[DFT-LDA] MgNiSi₃ (C2/m): density of states N(E) averaged over approximately E_F ± 0.4 eV = 0.254 states/eV per atom
[rev-vdW-DF2] InGaAl₂Sb₄ (P4̄2m): density of states N(E) averaged over approximately E_F ± 0.4 eV = 0.420 states/eV per atom
[HSE12] Y3ZrRh4 (P4/mmm), Hf substituting for Y (14-fold site), 1 in 12: density of states N(E) averaged over approximately E_F ± 0.4 eV = 0.406 states/eV per atom
[GGA-PBEsol] VPt₃Se₆Te₂ (P3̄m1): density of states N(E) averaged over approximately E_F ± 0.4 eV = 0.466 states/eV per atom, spin polarization P close to the Fermi level = 48.05 %, maximum local spin moment = 1.543 μ_B
[DFT-LDA] HfCo₂Al₅ (I4/mmm), Co-site Au, 1 of 8 replaced: density of states N(E) averaged over approximately E_F ± 0.4 eV = 0.427 states/eV per atom
[r²SCAN] MnAuCuAl (F-43m), neutral Au-on-Mn antisite, 32-atom cell: density of states N(E) averaged over approximately E_F ± 0.4 eV = 0.298 states/eV per atom, spin polarization P close to the Fermi level = -11.86 %, net spin magnetic moment per cell = 28.02 μ_B, maximum local spin moment = 3.975 μ_B
[HSE] Co5Ag3 (P1), Au substituting for Ag (next to 6 Ag and 6 Co), 1 in 12 (remark: doubtful: the cells may be in different spin or electronic states, so their differences needn't come from the stated change): density of states N(E) averaged over approximately E_F ± 0.4 eV = 0.265 states/eV per atom, spin polarization P close to the Fermi level = -17.54 %, net spin magnetic moment per cell = 40.39 μ_B, maximum local spin moment = 2.224 μ_B
[optB86b-vdW] Cr₃Ru (P4/mmm): density of states N(E) averaged over approximately E_F ± 0.4 eV = 1.124 states/eV per atom, spin polarization P close to the Fermi level = 11.93 %, maximum local spin moment = 0.645 μ_B
[r²SCAN] TaAu₄ (C2/m), Au-site In (site 2 of 2), 1 of 24 replaced: density of states N(E) averaged over approximately E_F ± 0.4 eV = 0.582 states/eV per atom
[HSE] La₂Pt₃Al₄Sn (P4̄m2), Sn-site Pb, 1 of 4 replaced: density of states N(E) averaged over approximately E_F ± 0.4 eV = 0.479 states/eV per atom
[WC] TiNbWN₃ (P3m1), neutral missing N atom (next to 3 Nb and 3 Ti), cell size N_atoms = 24: density of states N(E) averaged over approximately E_F ± 0.4 eV = 0.406 states/eV per atom
[HSE12s] ScAg₈ (I4/mmm), neutral missing Ag atom (next to 11 Ag and 1 Sc), cell size N_atoms = 27: density of states N(E) averaged over approximately E_F ± 0.4 eV = 0.374 states/eV per atom
[r²SCAN] cubic Nb₃Sn: density of states N(E) averaged over approximately E_F ± 0.4 eV = 1.083 states/eV per atom
[GGA-PBEsol] Zr₂RuPd (P4/mmm), neutral missing Ru atom, cell size N_atoms = 32: density of states N(E) averaged over approximately E_F ± 0.4 eV = 0.862 states/eV per atom
[GGA-PBEsol] MgAg₆Al (P4/mmm), neutral missing Ag atom (site 1 of 2), cell size N_atoms = 32: density of states N(E) averaged over approximately E_F ± 0.4 eV = 0.297 states/eV per atom
[r²SCAN-L] A15 V₃Co: density of states N(E) averaged over approximately E_F ± 0.4 eV = 1.023 states/eV per atom
[DFT-LDA] orthorhombic CoSe2 (Pnnm): density of states N(E) averaged over approximately E_F ± 0.4 eV = 0.719 states/eV per atom
[r²SCAN+rVV10] V2MoAl (P42/mmc): density of states N(E) averaged over approximately E_F ± 0.4 eV = 1.126 states/eV per atom
[GGA-PBEsol] pyrochlore Hg₂Sb₂O₇, neutral missing O atom (2-fold site), cell size N_atoms = 44: density of states N(E) averaged over approximately E_F ± 0.4 eV = 0.024 states/eV per atom
[r²SCAN+SOC] Sc₂Se (P6₃/mmc): density of states N(E) averaged over approximately E_F ± 0.4 eV = 1.274 states/eV per atom
[r²SCAN+D3(BJ)] ikunolite (Bi4S3) (R-3m): density of states N(E) averaged over approximately E_F ± 0.4 eV = 0.171 states/eV per atom
[r²SCAN+D3(BJ)-ATM] Hf₄TaSe₁₀ (P3̄m1): density of states N(E) averaged over approximately E_F ± 0.4 eV = 0.209 states/eV per atom
[GAM] CrWN₂ (Cm), W-site Mo, 1 of 8 replaced: density of states N(E) averaged over approximately E_F ± 0.4 eV = 0.399 states/eV per atom, net spin magnetic moment per cell = 0.061 μ_B, maximum local spin moment = 3.004 μ_B
[r²SCAN] Ba₂Mg₄Sn₃Ge (C222), Mg-site Cd (site 3 of 3), 1 of 12 replaced: density of states N(E) averaged over approximately E_F ± 0.4 eV = 0.272 states/eV per atom